Simulation summary

Calculations on ZrTiSn2Te8 (P2/m) with PBE+D3(BJ) yield a mean distance from the Te site to its 3 nearest neighbours of 2.905 Å.

Calculations on TiSnS4 (Imma) with MACE-MPA-0 (machine-learned potential) (remark: without LO-TO splitting) yield a highest zone-center phonon of 322 cm⁻¹.

Calculations on ZnTe (P6$_{3}$mc, No. 186) with PBE0@PBE yield a calculated band gap of 2.96 eV. Experimentally, ZnTe (cubic, F-43m) has a band gap of 2.26 eV (300 K).

With DFT (PBEsol), we obtain for delafossite CuInO2 (R-3m) (+0.5% biaxial strain in the (10-10) plane) a strain normal to the (10-10) plane of -0.509 %.